{"compound": "kesterite Cu2NiSnS4", "system": "-0.75% (001) biaxial strain", "method": "GGA-PBEsol", "density of states within about 0.2 eV of the Fermi level [states/eV per atom]": 0.708, "spin polarisation near the Fermi level [%]": -9.61, "largest spin moment on one atom [μB]": 0.248, "energy relative to the unstrained cell [meV/atom]": 0.478, "mean in-plane stress, positive in tension [GPa]": -0.511}
{"compound": "trigonal Sn2CGe", "space_group": "P3m1, No. 156", "method": "GGA-PBE", "remark": "doubtful", "density of states within about 0.2 eV of the Fermi level [states/eV per atom]": 0.120}
{"compound": "monoclinic Fe3CoB4", "space_group": "Pm, No. 6", "method": "GGA-PBEsol", "density of states within about 0.2 eV of the Fermi level [states/eV per atom]": 0.718, "spin polarisation near the Fermi level [%]": -74.45, "largest spin moment on one atom [μB]": 1.190}
{"compound": "tetragonal WPt", "space_group": "P4/mmm, No. 123", "method": "GGA-PBEsol", "density of states within about 0.2 eV of the Fermi level [states/eV per atom]": 0.717, "mean Fermi velocity [10⁵ m/s]": 4.661}
{"compound": "Ba6AgIn", "space_group": "P-6m2", "method": "PBE+SOC", "density of states within about 0.2 eV of the Fermi level [states/eV per atom]": 1.437}
{"compound": "trigonal TaMoSSe3", "space_group": "P3m1, No. 156", "system": "+1% (0001) biaxial strain", "method": "GGA-PBE", "density of states within about 0.2 eV of the Fermi level [states/eV per atom]": 0.445}
{"compound": "hexagonal TiReS4", "space_group": "P-6m2, No. 187", "system": "keeping the WReS4 lattice", "method": "PBE+D3(BJ)", "density of states within about 0.2 eV of the Fermi level [states/eV per atom]": 0.738, "spin polarisation near the Fermi level [%]": 23.19, "largest spin moment on one atom [μB]": 0.374}
{"compound": "rhombohedral NbBSi2", "space_group": "R3m, No. 160", "method": "SCAN", "density of states within about 0.2 eV of the Fermi level [states/eV per atom]": 0.376, "mean Fermi velocity [10⁵ m/s]": 5.728}
{"compound": "orthorhombic PtPdNiSi", "space_group": "Pmc21, No. 26", "method": "LAK", "density of states within about 0.2 eV of the Fermi level [states/eV per atom]": 0.501}
{"compound": "orthorhombic Nb2AsP", "space_group": "Imm2, No. 44", "system": "+0.5% axial strain in the [100] direction", "method": "LDA", "remark": "doubtful", "density of states within about 0.2 eV of the Fermi level [states/eV per atom]": 0.185}
{"compound": "tetragonal TaSbS5", "space_group": "I4mm, No. 107", "method": "LDA", "density of states within about 0.2 eV of the Fermi level [states/eV per atom]": 0.445}
{"compound": "rhombohedral GeSb2S4", "space_group": "R-3m, No. 166", "method": "MS2", "density of states within about 0.2 eV of the Fermi level [states/eV per atom]": 0.379}
{"compound": "Zn", "space_group": "Fmmm", "method": "GGA-PBE", "density of states within about 0.2 eV of the Fermi level [states/eV per atom]": 0.240}
{"compound": "L10 AgSbTe2", "method": "r²SCAN+rVV10", "remark": "doubtful", "density of states within about 0.2 eV of the Fermi level [states/eV per atom]": 0.362, "mean Fermi velocity [10⁵ m/s]": 5.247}
{"compound": "orthorhombic Fe2IrPt3Ni2", "space_group": "Pmmm, No. 47", "method": "GGA-PBE", "density of states within about 0.2 eV of the Fermi level [states/eV per atom]": 0.834, "spin polarisation near the Fermi level [%]": -19.07, "largest spin moment on one atom [μB]": 3.099}
{"compound": "monoclinic PdNi3SiGe3", "space_group": "Pm, No. 6", "system": "[001], [010] shear strain component = +2.25%", "method": "GGA-PBE", "density of states within about 0.2 eV of the Fermi level [states/eV per atom]": 0.310}
{"compound": "trigonal NbVN2", "space_group": "P3m1, No. 156", "method": "GGA-PBE", "remark": "doubtful: the average over energy may be far from the value at the Fermi level itself, and can even change the other way", "density of states within about 0.2 eV of the Fermi level [states/eV per atom]": 0.565}
{"compound": "Sr2RuSnO6", "space_group": "I4/m", "system": "+1.5% uniaxial strain along [110]", "method": "GGA-PBE", "density of states within about 0.2 eV of the Fermi level [states/eV per atom]": 0.466, "spin polarisation near the Fermi level [%]": -99.76, "largest spin moment on one atom [μB]": 1.349}
{"compound": "rhombohedral Cr2OSe", "space_group": "R-3m, No. 166", "system": "keeping the Mn2OSe lattice", "method": "GGA-PBEsol", "density of states within about 0.2 eV of the Fermi level [states/eV per atom]": 0.688, "mean Fermi velocity [10⁵ m/s]": 2.994, "spin polarisation near the Fermi level [%]": 53.82, "largest spin moment on one atom [μB]": 3.062}
{"compound": "Heusler FeCo2In", "space_group": "Fm-3m, No. 225", "system": "+2% axial strain in the [111] direction", "method": "GGA-PBEsol", "remark": "doubtful", "density of states within about 0.2 eV of the Fermi level [states/eV per atom]": 0.341, "spin polarisation near the Fermi level [%]": 23.08}
{"compound": "trigonal Ge2SbInO5", "space_group": "P3m1, No. 156", "method": "GGA-PBE", "density of states within about 0.2 eV of the Fermi level [states/eV per atom]": 0.323}
{"compound": "rhombohedral CoNiSi4", "space_group": "R-3m, No. 166", "system": "+1% (0001) biaxial strain", "method": "LDA (VWN)", "density of states within about 0.2 eV of the Fermi level [states/eV per atom]": 0.188}
{"compound": "cubic TiV4Mo", "space_group": "F-43m, No. 216", "method": "RPBE", "density of states within about 0.2 eV of the Fermi level [states/eV per atom]": 1.360}
{"compound": "rhombohedral LaCo2BiO6", "space_group": "R32, No. 155", "system": "keeping the LaTi2BiO6 lattice", "method": "GGA-PBEsol", "density of states within about 0.2 eV of the Fermi level [states/eV per atom]": 0.887, "spin polarisation near the Fermi level [%]": -66.45, "largest spin moment on one atom [μB]": 1.350}